Simulation summary

When the reaction Si-N + HF → Si-F + H-N of one molecule with one Si-N bond in amorphous SiOCN with 11% H (modelled as Si40O40N18C10H14) (at one 1.73 Å bond picked for a low transition state, with the attacked Si bonded to 3 O and 1 N, and the leaving N to 1 H and 2 Si at angles of 116° and 116° to the bond) is calculated with r²SCAN on r²SCAN+rVV10 geometries (remark: not checked against measurements; the glass is a bond-switching model), the encounter complex energy relative to the infinitely separated molecule and glass is -0.70 eV.
When the reaction SiF2(OSiH3)2 + NH2OH → SiF2(ONH2)(OSiH3) + SiH3(OH) in aqueous solution (in pure water, 1 M undissociated molecules, continuum solvation only) is calculated with r²SCAN-D4/SMD//B3LYP-D4 (remark: checked against only a few measurements), the Δ_rG(25 °C) is 20.4 kJ mol⁻¹.
When a Zn atom (bonded to 4 O; 2.96 Å from the defect) at an O vacancy (charge +2; the missing O was bonded to 1 Ga and 3 Zn; nearest metals Zn at 1.9 Å, Zn at 2.4 Å, Ga at 2.8 Å, Zn at 3.0 Å and Zn at 3.1 Å) in amorphous mixed oxide of indium, gallium and zinc in the atomic proportions 1:3:6 is calculated with r2SCAN (remark: such values missed their lab check; a learned potential made the glass), the ⁶⁷Zn quadrupolar coupling constant C_Q is 32.9 MHz and the quadrupole asymmetry parameter η is 0.53.
We ran DD-RSH-CAM on the Y_Al defect in GaAl7N8 in Cm (alloy with ordered site occupancy, 2a crystallographic site with 4 adjacent nitrogen atoms, 1.90 Å away on average) and found that its zero-phonon line energy E_ZPL for capture of an electron by the defect with charge +1 is 5.27 eV, its reorganization energy for electron capture by the q = +1 defect is 0.72 eV, its avg. phonon energy (e⁻ capture at q = +1) is 71 meV, its lower bound on the Huang–Rhys factor S for electron capture in charge state +1 is 10.2, its classical activation energy for non-radiative electron capture by a centre of charge +1 is 7.19 eV and its free-to-bound emission peak (radiative electron capture, initial q = +1) is 4.55 eV.
When a C atom (in C4H10Al; bonded to 2 H, C and Al; C-C 1.54 Å, C-Al 1.96 Å) of the adsorbed product of the step O-H* + AlEt3 → O-AlEt2* + C2H6 on α-cristobalite SiO2(101) with 4.9 single silanols per nm² (coverage 0.61 per nm²) is calculated with HSE06 ΔSCF on r²SCAN+rVV10 geometries (remark: its lab check passed, but had no case like this; the product may have lower forms), the C 1s BE (vs. E_vac of the adsorbate-free surface, one-point calibration to experiment) is 288.65 eV.
When the gas-phase dissociative ionization e⁻ + Ru(cod)(CO)2 → Ru(cod)(CO)⁺ + CO + 2 e⁻ (cod: 1,5-cyclooctadiene) is calculated with B2GP-PLYP-D3(BJ)//ωB97X-D3(BJ) (remark: not checked against measurements), the 0 K thermochemical threshold energy is 8.49 eV.
We ran r²SCAN+rVV10 on the reaction O-H* + MoOCl4 → O-MoOCl3* + HCl on hydroxylated m-ZrO2(-111) surface (4.5 bridging OH/nm²) (surface cell area 1.33 nm²) and found that its d_Mo-O (new bond, product state) is 2.04 Å.
We ran scalar-relativistic LDA on the Tc–Ir pair (neutral atoms, isolated) (lowest electronic state found, relative to the separated-atom limit) (remark: not checked against measurements) and found that its E_int at R = 0.35 Å is 10970.0 eV, its E_int at R = 0.4 Å is 7519.8 eV, its E_int at R = 0.45 Å is 5224.9 eV, its E_int at R = 0.5 Å is 3695.3 eV, its E_int at R = 0.6 Å is 1991.9 eV and its E_int at R = 0.7 Å is 1143.2 eV.